Computed values

- CaMn2Pb2 (space group I4/mmm), spins ferromagnetic: DFT-PBE heat of formation 0.16 eV per atom
- PdNi3Ge2Si2 (space group Pm): DFT (LDA) heat of formation -0.44 eV per atom
- PbGeSi14 (space group P-42m): SCAN (remark: doubtful: it includes the strain energy of another functional's geometry) heat of formation 0.08 eV per atom
- Al2AsSb (space group Pmn2_1): DFT-PBEsol heat of formation -0.25 eV per atom
- RuAl2 (space group I4/mmm): DFT-r2SCAN heat of formation -0.76 eV per atom
- InGa2Sb3 (space group Imm2): DFT-PBE heat of formation -0.15 eV per atom
- In3Ga2Sb3As2 (space group Imm2): DFT-PBEsol heat of formation -0.12 eV per atom
- TiTaWCo9 (space group P3m1): revTPSS (remark: doubtful: it includes the strain energy of another functional's geometry) heat of formation -0.20 eV per atom
- Li2PdIn (space group F-43m): MACE-MPA-0 (machine-learned potential) heat of formation -0.49 eV per atom
- Bi2SbTe3 (space group P3m1): PBE+D3(BJ) heat of formation -0.17 eV per atom
- NbGe2 (space group Fddd): DFT-PBE heat of formation -0.32 eV per atom [expt.: NbGe2 (P6222): formation enthalpy -20.8 kcal/mol, or -0.301 eV/atom (298 K)]
- CuBiO2 (space group Pnma): MACE-MPA-0 (machine-learned potential) heat of formation -0.85 eV per atom
- SrGaNO2 (space group P4/mmm): DFT-PBE heat of formation -1.03 eV per atom
- Pb2TiSnO6 (space group Pmm2): vdW-DF-cx (remark: doubtful: it includes the strain energy of another functional's geometry) heat of formation -2.10 eV per atom
- TaSe4 (space group P4/mcc): SCAN heat of formation -0.52 eV per atom
- GeCSi2O8 (space group C2): MS2 (remark: doubtful: it includes the strain energy of another functional's geometry) heat of formation -1.91 eV per atom